Calculated properties

At the LAK level, PtPdSi (space group F-43m) shows an average DOS within approximately ±0.2 eV of the Fermi level of 0.450 states/eV per atom and a Fermi velocity averaged over the Fermi surface of 6.865 10⁵ m/s.

According to GGA-PBE, PdNi (space group P-6m2) (-0.75% biaxial strain in the (10-10) plane) has an average DOS within approximately ±0.2 eV of the Fermi level of 1.981 states/eV per atom, a Fermi velocity averaged over the Fermi surface of 1.967 10⁵ m/s, a spin polarization near the Fermi level of -83.43 %, a maximum site-projected spin moment of 0.887 μ_B, an E_strained − E_unstrained of 1.093 meV per atom and an average in-plane stress (tensile positive) of -1.861 GPa.

At the LDA (VWN) level, Tl3Al (space group P-6m2) (remark: doubtful) shows an average DOS within approximately ±0.2 eV of the Fermi level of 0.386 states/eV per atom and a Fermi velocity averaged over the Fermi surface of 8.081 10⁵ m/s.

At the GGA-PBEsol level, a sheet of ZrSnSe4 (biaxial strain ε∥ = -0.8%) shows an average DOS within approximately ±0.2 eV of the Fermi level of 0.201 states/eV per atom, an E_strained − E_unstrained of 1.301 meV per atom and a mean normal membrane stress (tension positive) of -0.605 N/m.

According to GGA-PBE, CsCl-type ZrRu has an average DOS within approximately ±0.2 eV of the Fermi level of 0.314 states/eV per atom, a Fermi velocity averaged over the Fermi surface of 6.586 10⁵ m/s, a modulus of rigidity (Hill average) of 80.12 GPa, a Young's modulus (Voigt–Reuss–Hill average) of 209.7 GPa, a C11 of 333.6 GPa and a C12 of 107.6 GPa.

At the DFT-LDA level, Pt5PdGe2Si (space group Amm2) (at 9 GPa) shows an average DOS within approximately ±0.2 eV of the Fermi level of 0.217 states/eV per atom.

At the LAK level, ordered Zr0.5Ti0.5MoSi2 (space group Pmm2) (uniaxial strain ε = +1% along [001]) shows an average DOS within approximately ±0.2 eV of the Fermi level of 0.518 states/eV per atom.

According to GGA-PBEsol, Li2Si (space group R-3m) (uniaxial strain ε = -1% along [0001]) has an average DOS within approximately ±0.2 eV of the Fermi level of 0.185 states/eV per atom, an E_strained − E_unstrained of 0.485 meV per atom and a uniaxial normal stress (compression negative) of -1.027 GPa.